First-principles data

r²SCAN+SOC predicts that the (112̄0) facet of BaRh₂Zn (R3m) (d_slab = 6.6 Å) has an electronic density of states near the Fermi level (within about 0.2 eV) of 0.999 states/eV per atom.

AM05 gives VWSn (I4/mmm) an electronic density of states near the Fermi level (within about 0.2 eV) of 0.955 states/eV per atom.

N12 gives SrAuZnSi₂ (I4̄m2) an electronic density of states near the Fermi level (within about 0.2 eV) of 0.229 states/eV per atom.

HSE12s gives MnFeGe (Pmmn) an electronic density of states near the Fermi level (within about 0.2 eV) of 0.414 states/eV per atom, a spin polarisation in the vicinity of the Fermi level of -19.13 % and a largest on-site spin moment of 4.130 μB.

LDA gives NbMoS3Se (Pm) an electronic density of states near the Fermi level (within about 0.2 eV) of 0.588 states/eV per atom.

MS0 gives a (0001) film of CrAl3 (about 9 Å thick, with In for the outermost Al) an electronic density of states near the Fermi level (within about 0.2 eV) of 0.528 states/eV per atom, a spin polarisation in the vicinity of the Fermi level of -8.49 % and a largest on-site spin moment of 3.239 μB.

PBEsol predicts that the (110) facet of CoPt₅Cu₄ (P4/mmm) (d_slab = 7.7 Å) has an electronic density of states near the Fermi level (within about 0.2 eV) of 0.897 states/eV per atom, a spin polarisation in the vicinity of the Fermi level of -23.65 % and a largest on-site spin moment of 2.088 μB.

BEEF-vdW gives BaRuZnP (P4/nmm) an electronic density of states near the Fermi level (within about 0.2 eV) of 0.459 states/eV per atom.

r²SCAN+SOC gives Ta₃Al (Cmcm) an electronic density of states near the Fermi level (within about 0.2 eV) of 0.468 states/eV per atom.

BLYP gives the (11-20) surface of Cu2AsCl (P3m1) (10.0 Å film) (remark: doubtful) an electronic density of states near the Fermi level (within about 0.2 eV) of 0.337 states/eV per atom.

r²SCAN+rVV10 gives the (110) facet of MoNiCu₂ (P4mm) (d_slab = 7.3 Å) an electronic density of states near the Fermi level (within about 0.2 eV) of 0.662 states/eV per atom.

HSE12 gives LaCoNiP₂ (I4̄m2) an electronic density of states near the Fermi level (within about 0.2 eV) of 0.299 states/eV per atom, a spin polarisation in the vicinity of the Fermi level of 1.97 % and a largest on-site spin moment of 1.792 μB.

r²SCAN gives the (001) facet of NiCuAl (Cmcm) (d_slab = 9.5 Å) an electronic density of states near the Fermi level (within about 0.2 eV) of 0.415 states/eV per atom.

LDA gives Ti3WNi2 (P4/mmm) an electronic density of states near the Fermi level (within about 0.2 eV) of 1.184 states/eV per atom.

HSE06 predicts that the (110) surface of TiMoC (I41md) (4.5 Å film) has an electronic density of states near the Fermi level (within about 0.2 eV) of 0.357 states/eV per atom.

r²SCAN+SOC gives the (010) facet of Ta₃W₂Mo (Cmmm) (d_slab = 6.8 Å) an electronic density of states near the Fermi level (within about 0.2 eV) of 0.933 states/eV per atom.

PBEsol gives the (010) facet of La₂NiAgZn (P2₁/m) (d_slab = 4.5 Å) an electronic density of states near the Fermi level (within about 0.2 eV) of 0.893 states/eV per atom.

HSE06 predicts that the (101) facet of TiBi₂ (I4/mcm) (d_slab = 4.5 Å) has an electronic density of states near the Fermi level (within about 0.2 eV) of 0.415 states/eV per atom.

LDA predicts that MnCo₄ (I4/m) has an electronic density of states near the Fermi level (within about 0.2 eV) of 1.964 states/eV per atom, a spin polarisation in the vicinity of the Fermi level of -0.11 % and a largest on-site spin moment of 2.178 μB.

mBEEF predicts that La₃In₂ (Immm) has an electronic density of states near the Fermi level (within about 0.2 eV) of 0.778 states/eV per atom.

PBEsol predicts that a (110)-cut slab of MgLaYAl (ca. 8 Å thick) has an electronic density of states near the Fermi level (within about 0.2 eV) of 0.928 states/eV per atom.

r²SCAN predicts that the (101̄0) facet of WCo₄Al (P3̄m1) (d_slab = 12.0 Å) has an electronic density of states near the Fermi level (within about 0.2 eV) of 0.834 states/eV per atom, a spin polarisation in the vicinity of the Fermi level of -35.77 % and a largest on-site spin moment of 1.975 μB.

r²SCAN gives the (110) facet of TaMo₈ (I4/mmm) (d_slab = 6.7 Å) an electronic density of states near the Fermi level (within about 0.2 eV) of 0.914 states/eV per atom.

HSEsol predicts that the (101̄0) facet of La₄In₃ (R3̄) (d_slab = 8.4 Å) has an electronic density of states near the Fermi level (within about 0.2 eV) of 0.680 states/eV per atom.